Computed values

Q: What does PBEsol give for a Si-for-In substitution (site 1 of 2) in ordered In0.4Al0.6Sb in R3m (7.14% Si doping)?
A: The lattice parameter a is 4.444 angstrom, the lattice constant c is 54.64 angstrom, the avg. dopant–NN distance (4 neighbors) is 2.617 angstrom and the atomic volume change ΔΩ/Ω_0 is -0.332 %.

Task: estimate the PBE result for a Fe-for-Zr substitution in ordered Ba0.5Sr0.5Zr0.5Ti0.5O3 in F-43m (1-in-4 replacement).
Answer: lattice parameter a 8.127 angstrom, avg. dopant–NN distance (6 neighbors) 1.964 angstrom and atomic volume change ΔΩ/Ω_0 -1.853 %

Q: What does PBEsol give for TiGeSi in Fdd2?
A: The lattice parameter a is 4.883 angstrom, the unit-cell parameter b is 8.630 angstrom, the lattice constant c is 8.353 angstrom, the density is 5.607 g/cm3, the average nearest-neighbor distance is 2.572 angstrom and the shortest interatomic contact is 2.571 angstrom.

Q: What does PBE give for Cu2ZnPbS4 in I-4?
A: The lattice parameter a is 5.545 angstrom, the lattice constant c is 11.09 angstrom, the density is 5.141 g/cm3, the average nearest-neighbor distance is 2.357 angstrom and the shortest interatomic contact is 2.304 angstrom.

Q: What does PBE+D3(BJ) give for BiSbTe3 in Cm?
A: The lattice parameter a is 7.502 angstrom, the unit-cell parameter b is 4.329 angstrom, the lattice constant c is 10.33 angstrom, the density is 7.283 g/cm3, the average nearest-neighbor distance is 3.064 angstrom and the average distance from Te to its 3 nearest neighbors is 3.080 angstrom.

Task: estimate the PBE+D3(BJ) result for HfPtSSe3 in Cm.
Answer: lattice parameter a 11.93 angstrom, unit-cell parameter b 3.684 angstrom, lattice constant c 6.042 angstrom, density 8.175 g/cm3, average nearest-neighbor distance 2.513 angstrom and ∠(a, c) of the conventional cell 100.7 degrees

Task: estimate the PBE result for a Fe-for-Ru substitution in B20 ruthenium monosilicide (25% Fe doping).
Answer: lattice parameter a 4.674 angstrom, avg. dopant–NN distance (13 neighbors) 2.663 angstrom and atomic volume change ΔΩ/Ω_0 -3.836 %

Q: What does r2SCAN give for palladium ditelluride (PdTe2) in Pa-3?
A: The lattice parameter a is 6.669 angstrom, the density is 8.099 g/cm3, the average nearest-neighbor distance is 2.761 angstrom and the average distance from Te to its 4 nearest neighbors is 2.803 angstrom.
In the lab, PdTe2 (CdI2 type, P-3m1) shows a density of 8.29 g/cm³ (polycrystal).

Q: What does PBEsol give for a Zn-for-Al substitution in chalcopyrite Ga0.5Al0.5P (1-in-8 replacement)?
A: The lattice parameter a is 5.434 angstrom, the lattice constant c is 10.96 angstrom, the avg. dopant–NN distance (4 neighbors) is 2.347 angstrom and the atomic volume change ΔΩ/Ω_0 is -0.351 %.

Q: What does r2SCAN+rVV10 give for a vanadium-for-Nb substitution (next to 4 S and 2 Se) in NbWSSe3 in Pmm2 (1-in-4 replacement)?
A: The lattice parameter a is 3.334 angstrom, the unit-cell parameter b is 12.79 angstrom, the lattice constant c is 5.778 angstrom, the avg. dopant–NN distance (6 neighbors) is 2.435 angstrom and the atomic volume change ΔΩ/Ω_0 is -1.261 %.

Task: estimate the r2SCAN result for Ga2AlSb3 in P3m1.
Answer: lattice parameter a 4.351 angstrom, lattice constant c 10.64 angstrom, density 5.059 g/cm3, average nearest-neighbor distance 2.659 angstrom and shortest interatomic contact 2.653 angstrom

Task: estimate the rVV10 result for SnGeTe2 in Pmn21.
Answer: lattice parameter a 4.401 angstrom, unit-cell parameter b 12.25 angstrom and lattice constant c 4.742 angstrom